First-principles data

cubic lanthanum manganite, pressure: 9 GPa; DFT (PBE); total magnetic moment per atom 0.71 μ_B/atom
GaAlO3 in R3c, -2% biaxial strain in the (0001) plane; DFT (PBE); directional harmonic mean hole mass ⟨1/m_h*⟩⁻¹ 1.422 m₀; E_strain 12.52 meV per atom
ordered Mg0.5Zn0.5O in P3m1; r2SCAN+D4; energy relative to the P-3m1 ordering -0.427 meV per atom
Al2InP3 in I-4m2, lattice parameters set to InAl2As3 values; DFT-LDA; elastic modulus C33 87.16 GPa; elastic modulus C44 49.05 GPa
V2ZrSSe5 in P3m1; SevenNet-l3i5 (machine-learned potential) (remark: doubtful: it includes the strain energy of another functional's geometry); formation energy from the elements -0.84 eV/atom
Mg2SnTiO6 in P4/mmm; revTPSS; volume per atom 12.1 Å³/atom
ordered Sn0.5Ge0.5Sb2Te4 in C2/m, (100) biaxial strain, ε_∥ = -2.4%, ε_⊥ = 0; DFT (PBE) (remark: doubtful); E_strain 11.76 meV per atom
ordered Sn0.5Si1.5GeC in Pm; SevenNet-0 (machine-learned potential); lowest zone-center optical phonon frequency (negative if imaginary) 75.75 cm^-1
Sn6Mn6Mg in P6/mmm, (0001) biaxial strain, ε = +1%; MACE-MPA-0 (machine-learned potential); E_strain 1.718 meV per atom; average in-plane normal stress (+ tensile, − compressive) 1.468 GPa
ordered Sc0.25In0.25Al0.5N in P3m1; PBEsol0; calculated smallest valence-to-conduction band gap at the same k-point 3.490 eV
ordered GaTe0.5Se0.5, nanosheet, uniaxially strained in-plane by +2%, normal to a shortest lattice vector, remaining dimensions unchanged; DFT (r2SCAN); average nearest-neighbor distance 2.509 Å; out-of-plane distance between the outermost atoms 4.809 Å; smallest first-neighbour distance of tellurium 2.636 Å; longest Te bond length in the first coordination shell 2.646 Å
ordered VS1.5Se0.5, nanosheet; HSEsol; maximum spin magnetic moment on a single atom 1.145 μB